crystal  system  functional  remark  result
V_O near the a-HfO$_{2}$/a-SiO$_{2}$ interface, model 2  1.8 Å into the amorphous HfO2 from interface 1, total charge 0, reaction: among the atoms of the O vacancy + H2, a step that breaks Hf-O, Hf-O, Hf-H, Hf-H, Hf-O and Hf-O and forms Hf-H, Hf-H, Hf-O and Hf-H  RPBE  one path at one site in one model; a more direct path may be much lower; not checked against measurements  saddle-point energy relative to the neutral site and H$_{2}$ at infinite separation -0.03 eV
an O vacancy near the interface of amorphous Hf0.5Zr0.5O2 on amorphous SiO2  1.2 Å into the amorphous Hf0.5Zr0.5O2 from interface 1, total charge 0, reaction: the O vacancy + H2 → 2 H on its cations  r2SCAN meta-GGA  one path at one site in one model; the H2 is bound to the site; not checked against measurements  saddle-point energy relative to the neutral site and H$_{2}$ at infinite separation 0.59 eV; final-state energy relative to the isolated neutral site and gas-phase H$_{2}$ -1.31 eV